First-principles data

Q: What does MACE-MPA-0 (machine-learned potential) give for orthorhombic NbScSr$_{2}$O$_{6}$ (space group No. 38) (ε$_{biax}$ = +3% in the (010) plane, all other strains zero)?
A: The strain energy per atom is 20.44 meV atom⁻¹ and the mean in-plane normal stress in the tension-positive convention is 7.073 GPa.